First-principles data

Calculations on a free-standing 2D crystal of Bi1 I1 Te1 (space group P3m1) (number of layers: 3) with r2SCAN+D3(BJ) (remark: doubtful) yield an electron affinity χ of 3.89 eV.
Calculations on As substituting for Se (site 1 of 3) in Ti2ZrS3Se3 (space group P3m1) (16.7% As) with DFT (LDA) yield an electronic DOS in a window of about ±0.4 eV centered on the Fermi energy of 0.351 states/eV per atom.
Calculations on the (100) surface of Au4NI (space group I-4m2) (3.6 Å film) with DFT-r2SCAN yield an average distance from each atom to its closest neighbor of 2.120 Å, a geometric slab thickness excluding atomic radii of 3.029 Å and a shortest interatomic contact of 2.016 Å.
With MACE-MPA-0+D3(BJ) (machine-learned potential), we obtain for CdHgZn2SeS3 (space group Pm) a formation energy of -0.58 eV per atom.
With DFT-r2SCAN, we obtain for Mo1 N2 Ti1 (space group Pmm2) an electronic DOS in a window of about ±0.4 eV centered on the Fermi energy of 0.113 states/eV per atom.
With DFT-PBEsol, we obtain for the V_Ge× defect in Ge1 O4 Sn1 (space group Pmn21) (cell size N_atoms = 24) an avg. 1NN radial relaxation around the defect (+ outward, − inward) of 0.129 Å and a largest host-atom relaxation distance of 0.310 Å.
With DFT-PBEsol, we obtain for the P_S defect (6-fold site) in a sheet of Bi2 Ge1 S2 Te2 (sublattice concentration 1/8) a unit-cell parameter a of 4.074 Å, a thickness excluding van der Waals radii of 10.45 Å, an avg. dopant–NN distance (6 neighbors) of 2.914 Å and a relative variation of the area per atom of -0.799 %.
Calculations on Co2 Mn1 P2 W1 (space group Pmn21) with DFT-PBEsol yield an electronic DOS in a window of about ±0.4 eV centered on the Fermi energy of 0.747 states/eV per atom, a spin polarization around the Fermi energy of 2.57 % and a max. atomic spin moment ms of 2.727 μ_B.